r²SCAN shifted to the HSE06 gap run on monoclinic K₄BaGe₃O₉ (C2, #5) finished: static refractive index n(0) = 1.65, ε_∞ = 2.72, real part of the complex refractive index at 589 nm = 1.67, optical birefringence (λ → ∞) = 0.010, birefringence at 589 nm = 0.010, Abbe number V_d = 47